First-principles data

NbVP (Pnma, no. 62)
functional: DFT (r2SCAN)
r.m.s. amplitude of vibration of niobium parallel to the a axis at 298 K: 0.062 Å
r.m.s. amplitude of vibration of niobium parallel to the b axis at 298 K: 0.057 Å
root mean square atomic displacement (Nb, ∥ c, 298 K): 0.059 Å
r.m.s. amplitude of vibration of vanadium parallel to the a axis at 298 K: 0.058 Å
r.m.s. amplitude of vibration of vanadium parallel to the b axis at 298 K: 0.072 Å
root mean square atomic displacement (V, ∥ c, 298 K): 0.053 Å

CrTiF₆ (P-1, no. 2)
functional: r2SCAN+U
rms vibrational amplitude of chromium along a single axis at T = 298 K: 0.074 Å
rms vibrational amplitude of titanium along a single axis at T = 298 K: 0.075 Å
rms vibrational amplitude of fluorine along a single axis at T = 298 K: 0.108 Å

CaRuO3 (Cmcm), at 300 K
functional: DFT (r2SCAN)
median group velocity v_g of the heat carriers in the direction of maximum thermal conductivity: 3.1 km s⁻¹
median phonon lifetime (heat-carrying modes, κ_max direction): 5.4 ps

BiSiSe₃ (R-3, no. 148)
functional: r2SCAN + SOC
remark: The undoped crystal's own electrons and holes change the coefficient by 10 μV/K or more up to 10¹⁸ per cm³ at 600 K and up to 10¹⁹ at 900 K, and the second set's often at heavier doping and lower temperature too. Those values hang on the gap, and on giving electrons and holes the same relaxation time. r2SCAN usually makes a gap too narrow. HSE06 gives these bands a gap of 0.72 eV
intrinsic thermopower at room temperature with a scattering rate proportional to the density of states: -669 μV/K
intrinsic thermopower at 600 K with a scattering rate proportional to the density of states: -321 μV/K
intrinsic thermopower at 900 K with a scattering rate proportional to the density of states: -168 μV/K

SrZrF₆ (Cmme, no. 67), electrons
functional: r2SCAN + SOC
remark: The electrons are so heavy that they may hop rather than move in bands, which the calculation assumes
Seebeck coefficient S at T = 900 K and doping concentration 1e+18 cm⁻³: -836 μV/K
Seebeck coefficient S at T = 900 K and doping concentration 1e+19 cm⁻³: -637 μV/K
Seebeck coefficient S at T = 900 K and doping concentration 1e+20 cm⁻³: -439 μV/K
Seebeck coefficient S at T = 900 K and doping concentration 1e+21 cm⁻³: -239 μV/K

Sr₂Ni(SeO₃)₃ (P-1, no. 2)
functional: r2SCAN+U
energy above hull (E_hull): 0.0 meV atom⁻¹
density ρ: 4.54 g/cm3

LaAu(CO₃)₂ (C2/c, no. 15)
functional: DFT (r2SCAN)
total (electronic + ionic) dielectric constant: 9

CrPSe₂S₂ (C2/m, no. 12), at 600 K
functional: r2SCAN+rVV10
median group velocity v_g of the heat carriers in the direction of maximum thermal conductivity: 2.6 km s⁻¹
median phonon lifetime (heat-carrying modes, κ_max direction): 15 ps

Bi₂ZnPdO₆ (R3, no. 146)
functional: DFT (r2SCAN)
longitudinal e_max: 3.57 C/m²
largest longitudinal piezoelectric modulus d: 61.0 pC/N
maximum shear piezoelectric coefficient d: 116 pC/N
hydrostatic charge coefficient d_h (absolute value): 20.7 pC/N
maximum longitudinal piezoelectric voltage coefficient g_33*: 110 mV m/N
largest squared electromechanical coupling coefficient for thickness vibration: 22.5 %

EuTiO₃Cl (C2/m, no. 12), at 600 K
functional: DFT (r2SCAN)
lattice thermal conductivity κ_L: 2.0 W m⁻¹ K⁻¹
κ_lat without phonon-isotope scattering: 2.0 W m⁻¹ K⁻¹
phonon thermal conductivity for a grain size of 100 nm: 1.8 W m⁻¹ K⁻¹
phonon thermal diffusivity: 0.80 mm²/s
constant-volume volumetric heat capacity ρc_v: 2.53 MJ/(m³ K)
heat-capacity-weighted anharmonic linewidth-to-frequency ratio in percent: 6.9

BaGdCuSe₃ (Cmcm, no. 63)
functional: r2SCAN+rVV10
remark: without LO-TO splitting
ω_max(Γ): 195 1/cm

Ag3Mn3TiS8 (R-3m)
functional: DFT (r2SCAN)
root mean square atomic displacement (Ag, ∥ c, 298 K): 0.120 Å
u_rms of Ag perpendicular to c at 298 K: 0.165 Å
root mean square atomic displacement (Mn, ∥ c, 298 K): 0.120 Å
u_rms of Mn perpendicular to c at 298 K: 0.098 Å
root mean square atomic displacement (Ti, ∥ c, 298 K): 0.232 Å
u_rms of Ti perpendicular to c at 298 K: 0.137 Å

stannite-type Cu₂ZnGeS₄, at 600 K
functional: DFT (r2SCAN)
median mean free path of heat-carrying phonons: 67 nm
median v_g of heat-carrying phonons: 2.7 km s⁻¹
median τ of heat-carrying phonons: 24 ps

Li2ZnGeS4 (Pc)
functional: DFT (r2SCAN)
stiffness coefficient c11: 87.4 GPa
stiffness coefficient c12: 25.0 GPa
stiffness coefficient c13: 27.0 GPa
stiffness coefficient c22: 78.9 GPa
stiffness coefficient c23: 36.2 GPa
stiffness coefficient c33: 66.0 GPa

HoOCl (P4/nmm, no. 129), at 600 K
functional: DFT (r2SCAN)
median v_g of heat-carrying phonons along the direction of lowest κ: 1.4 km s⁻¹
median phonon lifetime (heat-carrying modes, minimum-κ direction): 1.4 ps

TiV₃O₈ (Cc, no. 9)
functional: r2SCAN+U
remark: without LO-TO splitting
ω_max(Γ): 951 1/cm